DFT results

When a C atom (in C2H5; bonded to 3 H and C; one of 2 alike) of reacted GaEt3 (split into C2H5Ga (on Rh) and 2 × C2H5 (on Rh)) on clean Rh(111) surface (areal coverage of 1.01 per square nanometer) is calculated with r2SCAN ΔSCF on r2SCAN+rVV10 geometries (remark: its lab check passed, but had no case like this; other products may be lower), the core-level C 1s binding energy (from the Fermi level, calibrated to one measured line) is 284.27 eV.

We ran r2SCAN on the intrinsic stacking fault lying in the (111) plane of random substitutional fcc Ag0.25Au0.75 (local composition same as the bulk alloy (unsegregated)) (remark: this method missed its lab check) and found that its fault energy is 29.7 mJ/m².

When TiCl3 adspecies on the Al termination of Al3Ti(110) is calculated with detailed balance with unit sticking on r2SCAN+rVV10//rev-vdW-DF2 (remark: the same calculation in rev-vdW-DF2 missed its lab check on binding energies; may include the slab's own magnetism), the log10 of the desorption rate constant in s⁻¹ (200 °C) is -10.2, the log10 of the desorption rate constant in s⁻¹ (300 °C) is -5.4 and the log10 of the desorption rate constant in s⁻¹ (400 °C) is -2.0.

We ran HSE06 on r2SCAN geometries on the O atom (of those within 4 Å) whose 1s level changes most at an O vacancy (charge +2) in amorphous Ga-Zn oxide (Ga:Zn = 1:2) (remark: such values missed their lab check; a learned potential made the glass; most sites include a lasting rearrangement of the glass) and found that its size of the quadrupole coupling C_Q of ¹⁷O (mean over 7 sites) is 3.64 MHz, its size of the quadrupole coupling C_Q of ¹⁷O (lowest of 7 sites) is 2.41 MHz, its size of the quadrupole coupling C_Q of ¹⁷O (highest of 7 sites) is 5.47 MHz and its scatter (1σ) of the size of the quadrupole coupling C_Q of ¹⁷O (over 7 sites) is 1.35 MHz.

We ran r2SCAN on Si in Fd-3m (in compression along [111], other stresses relaxed) (remark: on a k-mesh that may miss the band edges) and found that its computed band gap (at 10% compressive strain) is 0.00 eV, its computed band gap (at 12% compressive strain) is 0.00 eV, its computed band gap (at 14% compressive strain) is 0.00 eV, its computed band gap (at 16% compressive strain) is 0.00 eV, its computed band gap (at 18% compressive strain) is 0.00 eV and its computed band gap (at 19.4% compressive strain) is 0.00 eV.

When SiHI3 on the Si/Ti-terminated C54 TiSi2(131) surface (a < b < c setting) is calculated with r2SCAN+rVV10//rev-vdW-DF2 (remark: the same calculation in rev-vdW-DF2 missed its lab check; an adsorbate has partly split; some starts fell apart, so it may be short-lived), the adsorption energy (negative if bound) is -2.51 eV and the formation energy (against HI(g), SiH4(g) and H2(g)) is -4.61 eV.

When gaseous Ta(NtBu)Br⁻ (doublet, anion of: bromo(tert-butylimido)tantalum) is calculated with ωB97X-D3(BJ), the Hirshfeld charge on the Ta atom is -0.05 e, the Hirshfeld charge on the tert-butylimido ligand is -0.54 e, the Hirshfeld charge on the Br atom is -0.41 e, the Hirshfeld spin population on the Ta atom is 1.02, the Hirshfeld spin population on the tert-butylimido ligand is -0.03 and the Hirshfeld spin population on the Br atom is 0.01.

When a Ga atom (bonded to 4 O; 2.92 Å from the defect) at an O vacancy (charge 0; the missing O was bonded to 2 In and 1 Ga; nearest metals In at 2.2 Å, In at 2.3 Å, Ga at 2.9 Å, In at 3.0 Å and Zn at 3.4 Å) in amorphous InGaZnO_x (In/Ga/Zn molar ratio 2/3/1) is calculated with r2SCAN (remark: such values missed their lab check; a learned potential made the glass; it may ionize in a larger cell), the quadrupole coupling C_Q of ⁷¹Ga is -21.4 MHz and the field-gradient asymmetry η is 0.66.

We ran HISS on an N vacancy in the near-interface region of a SiO2/Si3N4 heterostructure (depth in a-SiO2 = 1.1 Å, relative to interface 1) (remark: one site in one model; shallow levels aren't counted; the defect moves or rebonds away from this site; probably a metastable form) and found that its stable charge with the Fermi level at the VBM of amorphous Si3N4 is 1 e and its stable charge with the Fermi level at the CBM of amorphous Si3N4 is -1 e.

When SiH2Br2 adsorbed on α-cristobalite SiO2(101) with 4.9 single silanols per nm² (coverage 0.61 per nm², intact) is calculated with rev-vdW-DF2//r2SCAN+rVV10 (remark: the same calculation in r2SCAN+rVV10 missed its lab check), the adsorption energy (negative if bound) is -0.40 eV.

We ran HSE06 on r2SCAN geometries on an O atom (bonded to 3 Ga; to 4 Ga without the defect; 2.40 Å from the defect) at interstitial H (charge -1; as H on metal; nearest metals Ga at 1.6 Å, Ga at 2.2 Å, Ga at 2.5 Å, Ga at 2.6 Å and Ga at 3.2 Å) in amorphous Ga2O3 (remark: such values missed their lab check; a learned potential made the glass; usually not the lowest form at this charge; includes a lasting rearrangement of the glass) and found that its quadrupole coupling C_Q of ¹⁷O is 4.88 MHz.

When Mg at the Zr position (Mg_Zr) in monoclinic ZrO2 (charge -1, spin 1/2, about C1 symmetry, nucleus: O with 3 Zr at 2.03 to 2.18 Å, 2.87 Å from the atom with the most spin) is calculated with HSE06 (remark: this charge is never the stable one), the principal ¹⁷O hyperfine value (smallest in size) is 0.01 MHz, the principal ¹⁷O hyperfine value (middle in size) is 0.36 MHz, the principal ¹⁷O hyperfine value (largest in size) is -16.1 MHz and the core-polarization part of the isotropic ¹⁷O hyperfine coupling is 4.48 MHz.

We ran r2SCAN on an O atom (neighbours Zn at 1.95 Å (which has 4 O), In at 2.07 Å (5 O), In at 2.12 Å (6 O); 2.51 Å from the defect) at interstitial H (charge -1; as H on metal; nearest metals Zn at 1.7 Å, Zn at 1.8 Å, In at 2.2 Å, Zn at 2.5 Å and In at 3.2 Å) in glassy InGaZnO4 (remark: such values missed their lab check; a learned potential made the glass; usually not the lowest form at this charge) and found that its quadrupole coupling C_Q of ¹⁷O is 5.13 MHz and its field-gradient asymmetry η is 0.51.

When initially clean Ge(100)-p(2×2) with buckled dimers after adsorption of 18.8 O atoms per nm² (cell area 1.28 nm²) is calculated with r2SCAN+rVV10 (remark: a rebuilt layer, which a real surface needn't reach), the mean Bader charge before the modification (lifted surface Ge bonded to 2 O of the added atoms) is -0.06 e and the mean Bader charge after the modification (lifted surface Ge bonded to 2 O of the added atoms) is 1.40 e.

We ran ωB97M(2)//PBE0-D3(BJ) on the gas-phase reaction S(NEt2)2 → SH(NEt2) + EtN=CHMe (remark: not checked against measurements) and found that its reaction enthalpy at 298 K is 35.5 kJ/mol.

We ran optB88-vdW//rev-vdW-DF2 on CCN(a) → C2(a) + N(a) on the Al-terminated (100) face of RuAl (remark: not checked against measurements) and found that its reaction energy (each species adsorbed separately) is 0.38 eV.

When adsorbed H atom on the bare (110) surface of tungsten (surface concentration 0.88E14 cm-2) is calculated with rev-vdW-DF2, the shortest bond from adsorbate H to surface W is 1.92 Å.

We ran r2SCAN+rVV10 on the reaction BH3(g) → BH2* + H* (dissociative adsorption) at the two atoms of one dimer (bare Ge and bare Ge) on (001)-oriented silicon substrate with a clean 2×1 germanium cap three atomic layers thick (surface supercell of 2.36 nm²) and found that its zero-point correction to the activation barrier (from the adsorbed state) is -0.05 eV, its zero-point correction to the transition-state energy (relative to the separated reactants) is 0.04 eV, its zero-point correction to the adsorption energy before reaction is 0.09 eV and its zero-point correction to the reaction energy (from the separated reactants to the product) is 0.06 eV.

When bis(ethylcyclopentadienyl)ruthenium adsorbed on a full inhibitor layer of trimethoxy(propyl)silane (bound by Si(nPr)(OMe)3 + H* → SiC5H13O2* + CH4O; 1.8 per nm²) on TiN(111), with a full layer of O in the places of the next N, and H on one O in three (1.62 nm² cell) is calculated with r2SCAN+rVV10 (remark: not checked against measurements), the molecular adsorption energy (negative if bound) is -0.84 eV.

When tetragonal (P42/nmc) HfO2 with Pr on 12.5% of the cation sites and compensating vacancies on 3.12% of the O sites (stress-free, one quasi-random Hf28Pr4O62 cell) is calculated with LDA (remark: not checked against measurements), the shortest edge of the pseudocubic cell is 5.072 Å, the middle edge of the pseudocubic cell is 5.076 Å and the longest edge of the pseudocubic cell is 5.107 Å.

When a surface Cu atom (bonded to 9 Cu, and to Si of the adsorbate; level with the adsorbate-free surface's top heavy atom; one of 2 alike) beside reacted Si2Cl6 (split into Cl5Si2 (on Cu) and Cl (on Cu)) on clean Cu(111) surface (areal coverage of 1.14 per square nanometer) is calculated with RPBE ΔSCF on r2SCAN+rVV10 geometries (remark: its lab check passed, but had no case like this; other products may be lower), the core-level Cu 2p3/2 binding energy (from the Fermi level, calibrated to one measured line) is 932.93 eV and the core-level Cu 2p3/2 binding-energy shift (relative to the substrate's own line) is 0.12 eV.

When the gas-phase dissociative electron attachment e⁻ + (CF3)2C=CH2 → CF3CCH2 + CF3⁻ (parent molecule: hexafluoroisobutene) is calculated with CCSD(T)//ωB97X-D3(BJ) (remark: not checked against measurements), the thermochemical threshold energy at 0 K is 2.81 eV.

When a surface Mo atom (bonded to 10 Mo, and to O of the adsorbate; 0.2 Å above the adsorbate-free surface's top heavy atom; one of 3 alike) beside intact adsorbed Hf(OMe)4 on clean Mo(110) surface (areal coverage of 0.89 per square nanometer) is calculated with PBEsol ΔSCF on r2SCAN+rVV10 geometries (remark: its lab check passed, but had no case like this), the core-level Mo 3d5/2 binding energy (from the Fermi level, calibrated to one measured line) is 227.96 eV and the core-level Mo 3d5/2 binding-energy shift (relative to the substrate's own line) is 0.06 eV.

When the monoclinic β polymorph of Ga2O3 (C2/m) with Ga-site Ti doping (site fraction 8.33%, dopant density 3.2×10²¹/cm³) (periodic neutral impurity centers, 6 O in the first coordination shell, pristine r2SCAN lattice vectors, non-SOC calculation) is calculated with r2SCAN (remark: the same calculation in HSE06 missed its lab check; dopant states pin the Fermi level, so the carrier count is an estimate), the computed change in the band gap on doping (between the host-like band edges) is 0.266 eV.